Cu3Au-type MnNi₃ by DFT-r2SCAN => largest local moment 3.54 Bohr magnetons, net magnetization 1.45 T, spin polarization ratio at the Fermi energy (absolute value) 30 %, energy of the lowest non-ferromagnetic order relative to the ferromagnetic state 92 meV per magnetic atom; vs observed: ordered moment 3.2 μB (for Mn, ordered alloy), saturation magnetisation 1.09 T (0 K, atomically ordered, absolute saturation)
L21 Rh₂MnSn by DFT-r2SCAN (remark: the magnetic order is undecided) => largest local moment 4.09 Bohr magnetons, net magnetization 0.00 T, spin polarization ratio at the Fermi energy (absolute value) 0.00 %; vs observed: saturation moment per atom 0.775 μB (Heusler, 5 K)
cubic MnPt₃O₄ (Pm3̄n) by r2SCAN+U => largest local moment 4.52 Bohr magnetons, net magnetization 0.00 T, spin polarization ratio at the Fermi energy (absolute value) 0.00 %, energy of the lowest non-ferromagnetic order relative to the ferromagnetic state -12 meV per magnetic atom
tetragonal Mn₂N (P4₂/mnm) by DFT-r2SCAN => largest local moment 3.23 Bohr magnetons, net magnetization 0.00 T, spin polarization ratio at the Fermi energy (absolute value) 0.00 %, energy of the lowest non-ferromagnetic order relative to the ferromagnetic state -237 meV per magnetic atom; vs observed: Mn2N (ξ-Fe2N type, Pbcn): ordered moment 1.4 μB (for Mn, 230 K, neutron diffraction)
tetragonal Fe₃CoNi₄ (P4/mmm) by DFT-r2SCAN => largest local moment 3.04 Bohr magnetons, net magnetization 1.75 T, spin polarization ratio at the Fermi energy (absolute value) 55 %, energy of the lowest non-ferromagnetic order relative to the ferromagnetic state 54 meV per magnetic atom
CsK3Fe4Si4O16 (P21) by r2SCAN+U+rVV10 => largest local moment 3.83 Bohr magnetons, net magnetization 0.00 T, energy of the lowest non-ferromagnetic order relative to the ferromagnetic state -6 meV per magnetic atom
Rb6TlMnO6 (P21) by r2SCAN+U (remark: the magnetic order is undecided) => largest local moment 3.14 Bohr magnetons, net magnetization 0.00 T, energy of the lowest non-ferromagnetic order relative to the ferromagnetic state -0.2 meV per magnetic atom
orthorhombic Fe₅CoB₂ (Amm2) by DFT-r2SCAN => largest local moment 3.01 Bohr magnetons, net magnetization 2.14 T, spin polarization ratio at the Fermi energy (absolute value) 2 %, energy of the lowest non-ferromagnetic order relative to the ferromagnetic state 18 meV per magnetic atom